Calculated properties

Q: What does DFT-PBEsol give for half-Heusler MnPtSb?
A: The bulk resistivity at room temperature is 15.0 micro-ohm cm.

Task: estimate the DFT-r2SCAN result for GaTi4N3 (P63/mmc).
Answer: bulk resistivity at room temperature 49.0 micro-ohm cm

Q: What does DFT-r2SCAN give for Ru3 Ta1 (Pm3̄m)?
A: The bulk resistivity at room temperature is 13.0 micro-ohm cm.

Task: estimate the DFT-r2SCAN result for NaAg2 (Fd-3m).
Answer: bulk resistivity at room temperature 6.0 micro-ohm cm

Q: What does DFT-r2SCAN give for rhombohedral B₁₃C₂?
A: The bulk resistivity at room temperature is 47.0 micro-ohm cm.

Q: What does DFT-r2SCAN give for Ni1 P2 W1 (P6₃/mmc)?
A: The bulk resistivity at room temperature is 23.0 micro-ohm cm.

Task: estimate the DFT-r2SCAN result for Ni2 Si2 Y1 (I4/mmm).
Answer: bulk resistivity at room temperature 17.0 micro-ohm cm

Task: estimate the DFT-r2SCAN result for Pt1 Si1 (I4/mcm).
Answer: bulk resistivity at room temperature 20.0 micro-ohm cm
Experimentally, Pt1 Si1 (Pnma) has a resistivity of 30 μΩ cm.